At the r²SCAN+rVV10 level, a tetragonal InGaAs2(100) [zincblende (110)]/monoclinic SrBi2O4(100) junction, fit 2 shows a work of interfacial separation of 0.355 J/m², a closest atomic contact across the interface of 2.24 Å and a dipole-induced potential shift at the interface of 1.71 eV. At the r²SCAN+rVV10 level, Fd-3m Bi2Sn2O7(110) on F-43m InAs(110) shows a work of interfacial separation of 0.433 J/m², a closest atomic contact across the interface of 1.84 Å and a dipole-induced potential shift at the interface of 0.401 eV. At the r²SCAN+rVV10 level, a cubic SrTl(110)/orthorhombic NiSi(001) junction shows a work of interfacial separation of 1.91 J/m², a closest atomic contact across the interface of 2.64 Å and a work function difference (SrTl minus NiSi) of -1.49 eV. According to r²SCAN+rVV10, a cubic ScAl3(100)/tetragonal TiAlN2(110) [rock salt (100)] junction, fit 3 has a work of interfacial separation of 2.25 J/m², a closest atomic contact across the interface of 2.26 Å and a work function difference (ScAl3 minus TiAlN2) of 1.39 eV.